Computed values

AlH2(MeCp) adsorbed on Al-terminated D023-ZrAl3(110) / rev-vdW-DF2 / ΔE_ZPE,ads 0.03 eV / q_Bader(ads) -1.24 e / adsorption-induced work function shift Δφ for a surface area of 1.47 nm² per adsorbate -0.37 eV / top harmonic vibrational frequency of the adsorbed species 3122 cm^-1
Zr(CH3O)(MeCp)2(CH3) adsorbed on Si-terminated ZrSi2(021) (axes c < a < b) / rev-vdW-DF2 / ΔE_ZPE,ads 0.05 eV / q_Bader(ads) -0.05 e / adsorption-induced work function shift Δφ for a surface area of 1.53 nm² per adsorbate -1.80 eV / top harmonic vibrational frequency of the adsorbed species 3149 cm^-1
AlH₃(N(CH₃)₃) on the Al/Ru-terminated RuAl(110) surface / rev-vdW-DF2 / ΔE_ZPE,ads 0.02 eV / q_Bader(ads) 0.52 e / adsorption-induced work function shift Δφ for a surface area of 1.01 nm² per adsorbate -1.29 eV / top harmonic vibrational frequency of the adsorbed species 3045 cm^-1
Co(acac)3 on Co(0001), acac: acetylacetonate / rev-vdW-DF2 / ΔE_ZPE,ads -0.2 eV / q_Bader(ads) -2.05 e / adsorption-induced work function shift Δφ for a surface area of 1.33 nm² per adsorbate -1.51 eV / top harmonic vibrational frequency of the adsorbed species 3107 cm^-1